Calculated properties

* In0.5Al0.5As/In0.5625Ga0.4375As heterostructure, coherently strained to (110)-oriented InP: HSE06 with spin–orbit coupling band offset CBM(second layer) − CBM(first layer) -0.528 eV, band offset VBM(first layer) − VBM(second layer) -0.284 eV, theoretical band gap of the first layer 1.42 eV, theoretical band gap of the second layer 0.608 eV